Simulation summary

InGaZnO4 in the amorphous phase, O atom (bonded to 1 In, 2 Ga and 1 Zn; 3.70 Å from the defect) at an O vacancy (charge +2; the missing O was bonded to 2 In and 2 Zn; nearest metals Zn at 2.2 Å, In at 2.3 Å, In at 2.4 Å, Zn at 2.5 Å and Zn at 3.4 Å) by r2SCAN (remark: such values missed their lab check; a learned potential made the glass) → ¹⁷O C_Q 3.22 MHz, asymmetry ηQ of the quadrupole coupling tensor 0.70
amorphous In2O3, O atom (bonded to 4 In at 2.18 to 2.22 Å), defect-free, quenched sample 1 by r2SCAN (remark: such values missed their lab check; a learned potential made the glass; the sign means little, as η is near 1) → ¹⁷O C_Q -1.75 MHz, asymmetry ηQ of the quadrupole coupling tensor 0.99
exchange reaction H2O2 + [CrO2(O2)(OH)]⁻ ⇌ H2O + [CrO(O2)2(OH)]⁻ in aq. solution, ligand, in any protonation state: peroxide by ωB97M-V/C-PCM//B3LYP-D4 with no outer waters (remark: not checked against measurements, and ωB97M-V/SMD's mean absolute error on binding constants is 8.1 log units) → logarithmic equilibrium constant log K at 25 °C 3.1
wurtzite ZnO containing 25 at.% beryllium relative to total cations, (0001) thin film under +2% biaxial strain, one quasirandom Zn36Be12O48 supercell, monodomain state by LDA (remark: not checked against measurements) → second-order elastic constant C11 239 GPa, second-order elastic constant C12 122 GPa, second-order elastic constant C13 114 GPa, second-order elastic constant C33 233 GPa, second-order elastic constant C44 55 GPa
orthorhombic Si2ON2 in Cmc21, Zn_{i} by HSE06 (remark: a lower state may be missing; this method missed its lab check) → most positive thermodynamically stable charge state 2 e, minimum stable charge state -2 e
reaction Ti(cyclo[CCHCHCHCHCH])(C6H6)* → Ti(C6H6)* + cyclo[CCHCHCHCHCH]* on Si-terminated C54-TiSi2(111) by RPBE//rev-vdW-DF2 (remark: the saddle has no imaginary mode on a rigid slab) → forward activation barrier from the adsorbed reactant 0.17 eV
vapor-phase conversion of NbF5 to Nb(CH3CH(CH3)O)F4 by protonolysis with CH3CH(CH3)OH (byproduct HF) by r²SCAN-D4//ωB97X-D3(BJ) (remark: the same calculation in ωB97M-V missed its lab check on transition metals' reaction enthalpies) → ΔrH(298 K) 1.7 kJ/mol
the reaction Ni(EtCp)2* → Ni(cyclo[C(CHCH3)CHCHCHCH])(EtCp)* + H* on Ni/Si-terminated NiSi(111) by rev-vdW-DF2 (remark: this method puts whole depositions too far uphill) → ΔE_rxn (species adsorbed separately) -1.63 eV
gas-phase dissociative electron attachment e⁻ + Hf(NMe2)(OH) → Hf(OH) + NMe2⁻ by ωB97M-V//ωB97X-D3(BJ) (remark: not checked against measurements) → reaction threshold energy from thermochemistry at 0 K 3.38 eV
gaseous Mo(EtCp)(CO), name: carbonyl(ethylcyclopentadienyl)molybdenum by binary-encounter-Bethe (BEB) theory on Hartree-Fock orbitals with an ωB97M-V threshold (remark: not checked against measurements; Hartree-Fock's electronic state may differ from DFT's) → total electron ionization cross section at 8 eV 0.491 Å², total electron ionization cross section at 10 eV 1.41 Å², total electron ionization cross section at 12 eV 2.86 Å², total electron ionization cross section at 15 eV 5.09 Å², total electron ionization cross section at 20 eV 9.93 Å², total electron ionization cross section at 30 eV 17.2 Å²
tetragonal CaAg2Ge2 in I4/mmm, r2SCAN-optimized geometry by LAK + Boltzmann transport with a constant mean free path (remark: the same calculation in r2SCAN missed its lab check; the mean Hall coefficient's sign depends on the scattering that is assumed) → ordinary low-field Hall coefficient RH for B ∥ a at 295 K (negative for electrons) 0.321 ×10⁻¹⁰ m³/C, low-field ordinary Hall coefficient RH at 295 K for B ∥ c -0.039 ×10⁻¹⁰ m³/C, ordinary Hall coefficient R0 in the weak-field limit at 295 K, averaged over directions (negative for electron-like carriers) 0.201 ×10⁻¹⁰ m³/C
amorphous oxide with a metal composition of In:Ga:Zn = 1:3:2, In atom (bonded to 4 O and 1 H; to 5 O without the defect; 2.07 Å from the defect) at an O vacancy holding one H (charge +1; as H on metal; the missing O was bonded to 1 In, 1 Ga and 1 Zn; nearest metals Zn at 1.8 Å, In at 2.2 Å, Ga at 2.7 Å, Zn at 3.3 Å and Zn at 3.7 Å) by r2SCAN (remark: not checked against measurements; a learned potential made the glass; without the cell's charged background, about 0.2 eV higher per unit of positive charge; with the core hole its sign may differ) → In 1s binding energy shift in the initial-state approximation, relative to the In mean in the pristine film 0.66 eV, initial-state In 1s core-level binding energy shift relative to the same atom in the defect-free structure 0.32 eV
the gas-phase dissociation CH2NH2 → NH2CH + H, parent molecule: aminomethyl radical by CCSD(T)//ωB97X-D3(BJ) (remark: not checked against measurements) → energy required to break the bond at T = 0 K 3.09 eV
SiH3(NEt2) adsorbed on Si0.5Ge0.5(100)-(2×1), with one H on each dimer atom, coverage 0.82 per nm², intact by HSE06-D3//r²SCAN+rVV10 (remark: not checked against measurements; one random arrangement of the alloy) → E_ads (negative for stable adsorption) -0.61 eV
a-Al2O3 (7.2 OH/nm²), reaction O-H* + SiMe2(nOct)(NMe2) → O-SiMe2(nOct)* + HNMe2 (SiMe2(nOct)(NMe2) = (dimethylamino)dimethyl(octyl)silane), 2.22 nm² supercell by r²SCAN+rVV10 (remark: this method missed its lab check on barriers; a lower path may exist; crowded by its periodic images; one patch of a glass that a learned potential made; the slab has a lower form) → activation energy Ea referenced to the adsorbed state 1.18 eV
reaction Rh(CH2CHCH2)3(g) + 3/2 Al(CH3)2Cl(g) → RhAl(s) + 1/2 AlCl3(g) + 3 CH3CHCH2(g) + 3/2 C2H2(g) + 3/2 H2(g) by r²SCAN+rVV10//rev-vdW-DF2 (remark: this method missed its lab check, putting depositions too far uphill) → electronic reaction energy ΔEr 1.17 eV, reaction Gibbs energy at 200 °C with all gaseous species at partial pressures of 1 bar -1.82 eV, reaction Gibbs energy at 300 °C with all gaseous species at partial pressures of 1 bar -2.37 eV, reaction Gibbs energy at 400 °C with all gaseous species at partial pressures of 1 bar -2.91 eV
the gas-phase dissociation MoH3 → MoH2 + H by CCSD(T)//ωB97X-D3(BJ) (remark: not checked against measurements) → energy required to break the bond at T = 0 K 2.42 eV
interstitial O2 in amorphous InGaZnO_x (In:Ga:Zn = 5:1:6), charge -1, as a superoxide ion, with O bonded to Ga at 2.20 Å, and O bonded to Zn at 2.13 Å by r2SCAN (remark: a learned potential made the glass) → O–O bond distance 1.330 Å, maximum harmonic wavenumber ν̃_max of the defect atoms, host held fixed 1129 cm-1, mean q_Bader of that O -0.42 e
gas-phase dissociative electron attachment e⁻ + InEt2Cl → InEt2 + Cl⁻ by B2GP-PLYP-D3(BJ)//ωB97X-D3(BJ) (remark: not checked against measurements) → reaction threshold energy from thermochemistry at 0 K 0.81 eV
NH2/NH-terminated amorphous Si3N4 (4.3 NH2/nm², 4.3 NH/nm²), reaction W(CO)6 → W(CO)5* + CO, in-plane cell area 1.16 nm², pressure of the gas 10 Pa by transition-state theory on rev-vdW-DF2//r²SCAN+rVV10 (remark: this method missed its lab check on sticking probabilities; its edge-sharing tetrahedra may be unusually reactive; one patch of a glass that a learned potential made; the slab has a lower form; with estimated vibrations) → log10 of the net turnover frequency in s⁻¹ at 150 °C, neglecting competing reactions -11.1, log10 of the net turnover frequency in s⁻¹ at 250 °C, neglecting competing reactions -9.1, log10 of the net turnover frequency in s⁻¹ at 350 °C, neglecting competing reactions -7.7, log10 of the net turnover frequency in s⁻¹ at 450 °C, neglecting competing reactions -6.7
SiF2I(ads) → SiF2(ads) + I(ads) on Ni-terminated δ-Ni2Si(100) (axes b < a < c) by RPBE//rev-vdW-DF2 (remark: not checked against measurements; a bond is so stretched that an adsorbate may be little more than its pieces) → ΔE_rxn (species adsorbed separately) -0.15 eV
gas-phase dissociative ionization e⁻ + AlCl2(StBu) → AlCl2 + StBu⁺ (rearranged) + 2 e⁻ by r²SCAN-D4//ωB97X-D3(BJ) (remark: not checked against measurements) → reaction threshold energy from thermochemistry at 0 K 9.92 eV
interstitial H in amorphous In-Ga oxide (In:Ga = 2:1), mean over 3 sites with 3 In around the site by HSE06 (remark: a learned potential made the glass; not checked against measurements; in r2SCAN it would probably ionise first at some sites) → minimum single-hop migration barrier of H among metal sites, q = -1 0.72 eV
isolated Kr⁰–Lu⁰ atom pair, lowest electronic state found, relative to the separated-atom limit by scalar-relativistic MP2 (remark: not checked against measurements) → interatomic potential energy U(r) at r = 0.6 Å 1592.7 eV, interatomic potential energy U(r) at r = 0.7 Å 887.1 eV, interatomic potential energy U(r) at r = 0.8 Å 530.1 eV, interatomic potential energy U(r) at r = 0.9 Å 331.6 eV, interatomic potential energy U(r) at r = 1 Å 212.4 eV, interatomic potential energy U(r) at r = 1.1 Å 139.4 eV
gas-phase dissociative ionization e⁻ + RhCp(CO)(SMe2) → RhCp(CO) + Me2S⁺ + 2 e⁻ by B2GP-PLYP-D3(BJ)//ωB97X-D3(BJ) (remark: not checked against measurements; a ground state's spin is unsure) → reaction threshold energy from thermochemistry at 0 K 10.50 eV
cubic Y2O3 in Ia-3, vacancy of O, net spin 0 μB at charge +2 and 1 μB at charge +1 by HISS (remark: the host also self-traps holes; such barriers missed their lab check, and real ones can be far lower) → classical barrier to hole trapping by the defect in charge state +1, from configuration-coordinate curves 1.69 eV, non-radiative hole-capture barrier by Marcus theory, starting from charge state +1 1.42 eV
free-standing (100) slab of tetragonal (P42/nmc) ZrO2 with 8 cation layers, both surfaces with 3 × (2 F in place of one O) per 37 Å² cell each, indexed to a 3.6 Å × 3.6 Å × 5.2 Å cell by LDA on r²SCAN+rVV10 geometries (remark: not checked against measurements) → relative energy of the parent bulk polymorph, referenced to bulk monoclinic P21/c 54.7 meV per cation
one N2 molecule on free-standing graphene with a six-atom hole (one ring) whose 6 rim atoms each carry one H by RPBE-D3(0) on r²SCAN+rVV10 geometries (remark: r2SCAN+rVV10 missed its lab check on the few such cases measured; partly strain, at r2SCAN+rVV10's lattice constant) → permeation transition-state energy relative to the gas phase 1.70 eV, Ea for membrane permeation (from the physisorbed state) 1.85 eV
reaction [Ni(C3H4N2)(H2O)5]²⁺ ⇌ [Ni(C3H4N2)(OH)(H2O)4]⁺ + H⁺ in aqueous solution, ligand, in any protonation state: pyrazole by r²SCAN-D4/SMD//B3LYP-D4 with no outer waters and a literature proton hydration energy (remark: the same calculation in ωB97M-V/SMD missed its lab check; the method's mean absolute error on like measurements is 4.0 log units) → pKa (25 °C) 9.4
molybdenum substituted for one aluminum atom 2.7 Å beneath the aluminum-terminated (110) surface of gamma TiAl, indexing convention: 4 atoms per unit cell by r²SCAN+rVV10 on rescaled rev-vdW-DF2 geometries (remark: the same calculation in rev-vdW-DF2 missed its lab check on pure metals; the slab may have a lower magnetic state) → Mo_Al defect formation energy with chemical potentials from solid Mo and solid Al 0.95 eV, segregation energy ΔE_seg referenced to a like site 5.5 Å beneath the surface (negative values favour this site) 0.09 eV
amorphous MoO3 with 4.1 OH/nm² (model of the native oxide on Mo), reaction [C2H5O]* + MoCl5 → Cl* + [C2H5O]MoCl4 at a full inhibitor layer of ethanol (bound by EtOH + OH* → C2H5O* + H2O; 3.4 per nm²), in-plane cell area 1.46 nm², pressure of the gas 10 Pa by transition-state theory on HSE06-D3(BJ)//r²SCAN+rVV10 (remark: not checked against measurements; from a constrained structure, not a true saddle; in the adsorbed product the ligand only bridges to the surface; one patch of a glass that a learned potential made; the products lie above the transition state; with estimated vibrations) → log10 of the net turnover frequency in s⁻¹ at 250 °C, neglecting competing reactions 4.1, log10 of the net turnover frequency in s⁻¹ at 400 °C, neglecting competing reactions 4.0, log10 of the net turnover frequency in s⁻¹ at 550 °C, neglecting competing reactions 3.5
gas-phase dissociative electron attachment e⁻ + GaMe(OSiH3) → Ga(OSiH3)⁻ + CH3 by ωB97M-V//ωB97X-D3(BJ) (remark: not checked against measurements) → reaction threshold energy from thermochemistry at 0 K 0.82 eV